Calculated properties

ZnCu2Sc3 in P4/mmm, palladium at the copper position, 25% Pd doping; revTPSS; density of states within about 0.4 eV of the Fermi level 0.792 states/eV per atom
Sc2Ti2Ge2N in I4/mmm; PBEsol; bulk modulus 128 GPa
SnHf2S5Se in Cm, atomically thin sheet, 2-layer stack; HSE06+D3(BJ) (remark: doubtful); ionization energy 6.88 eV
InAl2Ni5 in Cmmm; r²SCAN; mean distance from In to its 12 nearest neighbours 2.650 Å
In4Te2SeS in R3m, phosphorus at the tellurium position (site 2 of 2), on 1 of 8 sublattice sites; HSE06+D3(BJ) (remark: doubtful: it includes the strain energy of another functional's geometry); substitution energy 1.50 eV
AlY3N4 in Pm-3m; AM05 (remark: doubtful: it includes the strain energy of another functional's geometry); energy of mixing from YN and AlN in the Fm-3m structure 291.0 meV/atom
Sc2RuSn in P4/mmm; HSE03; computed band gap 0.00 eV
MnK4Br6 in R-3c, neutral missing manganese atom, 44 atoms per supercell; PBE0; computed widest gap near the Fermi level 2.512 eV; net spin moment of the cell 13 μB; largest spin moment on one atom 4.572 μB
Mg6Si2SO in C2/m; MACE-MPA-0 (machine-learned potential); shear modulus (Hill average) 11.97 GPa; Young's modulus (Hill average) 33.70 GPa; highest zone-centre vibration of the computed cell 356.9 cm⁻¹; Poisson's ratio (Hill average) 0.408; longitudinal speed of sound in a polycrystal 5.895 km/s; transverse speed of sound in a polycrystal 2.323 km/s
NiRhP in P4/nmm, aluminum at the nickel position, on 1 of 8 sublattice sites; r²SCAN; density of states within about 0.4 eV of the Fermi level 0.319 states/eV per atom
Ga5AlAsSb5 in Pm, Sn substituting for Ga (site 5 of 5), 1 in 20; r²SCAN (remark: doubtful); substitution energy 0.77 eV
Ba3Au2Zn2P4 in P-3m1, neutral P-on-Au antisite, 33-atom cell; HSE06; density of states within about 0.4 eV of the Fermi level 0.113 states/eV per atom
ZnPdHo2 (110) surface in P4/mmm, film 5.0 angstroms in thickness; PBEsol; work function 3.06 eV
Pb2SrO2Cl2 in C2/m; r2SCAN+rVV10; energy of formation -1.96 eV/atom
Ca3Cu2 in P4/mbm, Na substituting for Ca (6-fold site), 1 in 18; r2SCAN+SOC (remark: doubtful: it includes the strain energy of another functional's geometry); substitution energy 0.71 eV
Sn2CdMgK4 (11-20) surface in P-6m2, film 5.2 angstroms in thickness; HSE06; ionization energy 2.65 eV
Mg2K2Si2O7 in P-31m; r2SCAN+rVV10; volume 11.2 Å³/atom
GaIrO4 in I41md, neutral interstitial oxygen, 24-atom supercell, referenced to the pure elements; r2SCAN+D3(BJ); defect formation energy 3.32 eV
SnFeNbLi (110) surface in F-43m, film 6.5 angstroms in thickness; PBEsol (remark: doubtful); surface energy 1.93 J/m2
Mg3La3AuIn2 in P-62m; r²SCAN; volume 27.7 Å³/atom
Pd2RhV2 (001) surface in I4/mmm, film 9.4 angstroms in thickness; r²SCAN; density of states within about 0.2 eV of the Fermi level 0.678 states/eV per atom
Ca3InO in P63/mmc; HSE06; computed band gap 0.00 eV
Zn2Cd2SeTe3 in P3m1, antimony at the tellurium position (site 2 of 3), on 1 of 12 sublattice sites; r2SCAN+D3(BJ)-ATM (remark: doubtful: the moment doesn't fit the electron count, so bands are partly filled on this k-mesh); net spin moment of the cell 0.556 μB; largest spin moment on one atom 0.136 μB
NiPtRuIrSi4 in Ima2; N12; density of states within about 0.4 eV of the Fermi level 0.353 states/eV per atom; energy of mixing from Ir2PtNiSi4 and Ru2PtNiSi4 in the Amm2 structure -7.922 meV/atom
Pt2Nb in Immm; r2SCAN+SOC; density of states within about 0.4 eV of the Fermi level 0.545 states/eV per atom
AuSn5Sb4 in I4/mmm, (100) surface, 4.2 Å film; SG4; work function 4.35 eV
TlHg, (110)-cut slab, about 11 Å thick, with zinc in place of the outermost mercury; PBEsol; mean distance to the nearest neighbour 3.088 Å; height between the outermost atoms 7.760 Å; distance from a replaced site to the nearest atom of the rest of the film 2.980 Å
BaLaTe2 in R3m, neutral Ba vacancy, 28-atom cell; PBEsol; density of states within about 0.4 eV of the Fermi level 0.512 states/eV per atom
Sc6AgTe2 in P-62m, (10-10) surface, 6.7 Å film; rev-vdW-DF2 (remark: doubtful: it includes the strain energy of another functional's geometry); surface energy 1.06 J/m2
Sn4SbAs2 in I-42m; r2SCAN-L; density of states within about 0.2 eV of the Fermi level 0.347 states/eV per atom
quadruple perovskite SrFe4Cu3O12 in Im-3, neutral Fe vacancy, 40-atom cell, from the pure elements; PBEsol (remark: doubtful); defect formation energy 4.18 eV
AlZn3 in I4/mmm, indium at the aluminum position, on 1 of 8 sublattice sites; LDA; density of states within about 0.4 eV of the Fermi level 0.319 states/eV per atom